Calculated properties

LaAlFe2O6 (R32); WC (remark: doubtful: it includes the strain energy of another functional's geometry); formation energy -2.08 eV/atom
(11-20)-oriented GaAlNAs surface (R3m), slab thickness = 3.5 Å; PET-OMat-S (machine-learned potential); surface energy 0.13 J/m2